Simulation summary

Within GLLB-SC, Zn4N2HF [F222, #22] is found to have a calculated band gap of 2.81 eV. intermetallic Fe5Ir [P4/mmm, #123] was studied in SevenNet-l3i5 (machine-learned potential) (remark: doubtful: it relaxed to a cell whose proportions differ from the given one's by over 8%), where its ΔHf equals -0.05 eV atom⁻¹.